Cs$_{2}$TlGaCl$_{6}$ [Fm$\bar{3}$m] by r²SCAN+rVV10 shifted to the HSE06 gap => refractive index n (λ → ∞) 1.85, electronic contribution to the dielectric constant 3.43, refractive index at 589 nm 1.91, Abbe number V$_{d}$ 19, direct absorption onset at α = 1 μm⁻¹ 3.97 eV, calculated E$_{onset}$ − E$_{g}$ 0.74 eV
InSnF$_{4}$ [P$\bar{1}$] by r²SCAN shifted to the HSE06 gap => refractive index n (λ → ∞) 1.85, electronic contribution to the dielectric constant 3.41, refractive index at 589 nm 1.94, birefringence in the long-wavelength limit 0.095, refractive-index anisotropy at 589 nm 0.145, Abbe number V$_{d}$ 11